First-principles data

At the PET-OMat-S+D3(BJ) (machine-learned potential) level, zincblende HgS (under uniaxial strain of -3.6% in the [111] direction) shows an E_strained − E_unstrained of 6.621 meV per atom and a uniaxial stress σ (positive in tension) of -2.169 GPa.
At the GFN1-xTB (tight binding) level, the lead tin telluride Pb₃SnTe₄ (space group C2/m) (under biaxial strain of -0.5% in the (001) plane) shows an E_strained − E_unstrained of 0.632 meV per atom and an average in-plane stress (σ_xx + σ_yy)/2 (tensile > 0) of -0.682 GPa.
At the Stillinger-Weber (force field) level, ordered Cd₀.₇₅Zn₀.₂₅S₀.₂₅Se₀.₇₅ (space group P3m1) (under uniaxial strain of +1.5% in the [1-100] direction) shows an E_strained − E_unstrained of 1.586 meV per atom and a uniaxial stress σ (positive in tension) of 1.331 GPa.
According to PET-OMat-S (machine-learned potential), Hf₄MnCu intermetallic (space group P4/mmm) (under uniaxial strain of -1% in the [100] direction) has an E_strained − E_unstrained of 0.939 meV per atom and a uniaxial stress σ (positive in tension) of -1.623 GPa.
According to r²SCAN, ordered Zr₀.₅Ti₀.₅O₂ (space group P2₁) (+1.12% [010]/[001] shear strain) has an E_strained − E_unstrained of 0.356 meV per atom and a shear stress of 0.964 GPa.
At the PET-MAD-S 1.6 (machine-learned potential) level, Ir₂AgCu₃Al₂ intermetallic (space group R3m) (under biaxial strain of +1% in the (0001) plane) shows an E_strained − E_unstrained of 2.905 meV per atom and an average in-plane stress (σ_xx + σ_yy)/2 (tensile > 0) of 3.476 GPa.
According to GGA-PBEsol, AgHF₂ (space group P6₃/mmc) ((0001) biaxial strain, ε_∥ = +2.4%, ε_⊥ = 0) has an E_strained − E_unstrained of 2.733 meV per atom and an average in-plane stress (σ_xx + σ_yy)/2 (tensile > 0) of 1.885 GPa.
According to GGA-PBEsol, the iron aluminum indium silicide Fe₃AlInSi₃ (space group P-1) (under biaxial strain of +1% in the (001) plane) has an E_strained − E_unstrained of 2.566 meV per atom and an average in-plane stress (σ_xx + σ_yy)/2 (tensile > 0) of 3.259 GPa.
According to SevenNet-l3i5 (machine-learned potential), the magnesium scandium oxide Mg₂Sc₂O₅ (space group P6₃/mmc) (under uniaxial strain of -3% in the [1-100] direction) has an E_strained − E_unstrained of 4.839 meV per atom and a uniaxial stress σ (positive in tension) of -3.973 GPa.
According to MACE-MPA-0 (machine-learned potential), the tantalum phosphide TaP (space group I4₁md) (under biaxial strain of -1.5% in the (100) plane) has an E_strained − E_unstrained of 8.819 meV per atom and an average in-plane stress (σ_xx + σ_yy)/2 (tensile > 0) of -6.209 GPa.
At the r2SCAN+D3(BJ) level, C2N2Te3 (space group Pnma) (+2.4% biaxial strain in the (100) plane) shows an E_strained − E_unstrained of 1.862 meV per atom and an average in-plane stress (σ_xx + σ_yy)/2 (tensile > 0) of 0.469 GPa.
According to HSE, YCu₂Sn₂ intermetallic (space group P4/nmm) (under biaxial strain of +1% in the (001) plane) has an E_strained − E_unstrained of 1.597 meV per atom and an average in-plane stress (σ_xx + σ_yy)/2 (tensile > 0) of 1.224 GPa.
According to r2SCAN+rVV10, orthorhombic AlKO₂ (under biaxial strain of -1.6% in the (001) plane) has an E_strained − E_unstrained of 2.453 meV per atom and an average in-plane stress (σ_xx + σ_yy)/2 (tensile > 0) of -1.775 GPa.
At the MEAM (force field) level, MnCoNi₁₄ intermetallic (space group Amm2) (under uniaxial strain of -2.4% in the [010] direction) shows an E_strained − E_unstrained of 5.431 meV per atom and a uniaxial stress σ (positive in tension) of -6.875 GPa.
According to GGA-PBEsol, huanzalaite (WMgO₄) (under uniaxial strain of -1.5% in the [010] direction, other dimensions fixed) has an E_strained − E_unstrained of 2.235 meV per atom and a uniaxial stress σ (positive in tension) of -3.506 GPa.
According to Stillinger-Weber (force field), ordered Cd₀.₂Zn₀.₈Se₀.₆Te₀.₄ (space group Cm) (under biaxial strain of -0.8% in the (001) plane) has an E_strained − E_unstrained of 1.144 meV per atom and an average in-plane stress (σ_xx + σ_yy)/2 (tensile > 0) of -0.884 GPa.